We ran HSE12s on Br substituting for Te in Pd2Te3 (R-3c) (1 in 18) and found that its average DOS within approximately ±0.4 eV of the Fermi level is 0.440 states/eV per atom.

When V2TaMoS8 (P-6m2) is calculated with r2SCAN-L, the average DOS within approximately ±0.4 eV of the Fermi level is 0.339 states/eV per atom, the spin polarization near the Fermi level is -22.24 % and the largest local magnetic moment (spin contribution) is 1.001 μ_B.

When a neutral tin interstitial (Sn_{i}) in SnSi2Ge3 (Cc) (36-atom cell) is calculated with HSE06 hybrid DFT, the theoretical widest DOS gap near the Fermi level EF is 0.466 eV and the theoretical electronic gap between occupied and empty levels is 0.000 eV.

We ran r2SCAN+SOC on a (100) slab of BeCu2Br4 (I-42m) (11.2 Å film) and found that its theoretical band gap is 2.6 eV.

We ran DFT (PBEsol) on ZrNiCu4 (F-43m) and found that its formation enthalpy is -0.2 eV per atom.

We ran HSE12s on a (001) slab of YRe4Si2 (P42/mnm) (4.1 Å film) and found that its average DOS within approximately ±0.2 eV of the Fermi level is 0.601 states/eV per atom.

We ran HSE06 hybrid DFT on magnesium on the indium site (Mg_{In}) in SrAu2In (R-3m) (1 in 8) and found that its average DOS within approximately ±0.4 eV of the Fermi level is 0.394 states/eV per atom.

We ran PET-OMAD-S (machine-learned potential) on YTa7Se4 (Amm2) (middle pair) (remark: doubtful: it includes the strain energy of another functional's geometry) and found that its pair interaction energy (negative = attractive) is -0.192 eV.

We ran HSE06 hybrid DFT on Hf5Nb3In4 (Cm) (remark: doubtful: the average over energy may be far from the value at the Fermi level itself, and can even change the other way) and found that its average DOS within approximately ±0.4 eV of the Fermi level is 0.561 states/eV per atom.

We ran r2SCAN+rVV10 on an atomically thin sheet of AlCl3 (R-3) (1 layer) and found that its ionization potential is 8.3 eV.

When the (100) surface of Cu5In (Cmmm) (3.8 Å film) is calculated with vdW-DF-C09 (remark: doubtful), the average DOS within approximately ±0.2 eV of the Fermi level is 0.297 states/eV per atom.

We ran HSE12s on a film, in (001) orientation, of FeF2 (about 10 Å thick, with Br for the outermost F) (remark: doubtful: the result may owe much to the strain of another method's geometry) and found that its ionization potential is 7.3 eV.

When a film, in (10-10) orientation, of Sc3RhAl3Sn2 (about 12 Å thick (on the ordered crystal's own axes), with Lu for the outermost Sc) is calculated with HSE06 hybrid DFT, the theoretical band gap is 0.0 eV.

When I substituting for S (site 2 of 2) in K2CdSnS4 (C2) (25% I) is calculated with r2SCAN meta-GGA, the net spin magnetisation per cell is 1 μ_B and the largest local magnetic moment (spin contribution) is 0.201 μ_B.

We ran r2SCAN meta-GGA on a (11-20) slab of Co3NiCu2 (P-6m2) (3.7 Å film) and found that its work function is 4.5 eV.

We ran rVV10 on a neutral Tc-on-Cl antisite in TcF2Cl2 (Cmmm) (30-atom cell, from the pure elements) and found that its defect formation energy is 2.8 eV.